formula, space group, case, theory, remark, result
"Si0.5Ge0.5(100) surface with OH bound to the Si atom and H to the Ge atom of each dimer, on alternating sides of the row", -, "surface Ge atom (bonded to H and 2 Ge, and to C of the adsorbate; 1.4 Å below the adsorbate-free surface's top heavy atom) beside reacted acetic acid (inserted into a surface Ge-Si bond), adsorbate coverage of 0.82 per nm²", r²SCAN+rVV10, one random arrangement of the alloy; other products may be lower, bonded Ge–H distance 1.55 Å; shortest Ge–Ge bond length 2.42 Å; longest Ge-Ge bond distance 2.44 Å; interatomic distance of the Ge-C bond (substrate to adsorbate) 2.03 Å
HfSi, Pnma, "(201) surface, outer planes as cut: Hf/HfSi/Si/Si at depths of 0.0/0.6/1.2/1.5 Å, axes: 6.9 × 3.8 × 5.2 Å", r²SCAN+rVV10//rev-vdW-DF2, not checked against measurements, surface energy 2.7 J/m²